First-principles data

Compound	Case	Theory	Remark	Trace of the relaxation volume tensor for q = +1, EF at the VBM [Å3]	Trace of the relaxation volume tensor for q = +1, EF at the CBM [Å3]
cubic diamond (C)	Na interstitial defect, in the lowest form on its migration path	PBEsol	the same calculation in r2SCAN missed its lab check	13.8	14.6